Q: What does HSE give for Ni on Ti's site in anatase TiO2 (I41/amd) (charge +1, spin 1/2, about Cs symmetry, nucleus: Ti with 6 O at 1.81 to 2.17 Å, 2.17 Å from the atom with the most spin) (remark: hardly checked against measurements for such a metal; a lower, rearranged state exists)?
A: The isotropic part of the ⁴⁷Ti hyperfine tensor is 2.24 MHz and the dipolar hyperfine constant T for ⁴⁷Ti (A∥ = a<sub>iso</sub> + 2T) is 0.15 MHz.